Calculated properties

DD-r2SCAN run on diamond cubic Si in Fd3̄m, No. 227, Bi substitutional next to a Bi substitutional, μ_tot(q = +1) = 1 μB, μ_tot(q = 0) = 0 μB (remark: one charge is never the lowest (negative U); it has rearranged away from the named sites; the pair isn't bound at some charges) finished: mass-weighted displacement ΔQ between the charge states (+1/0) = 13.42 amu^½ Å, largest displacement of an atom between the charge states (+1/0) = 0.77 Å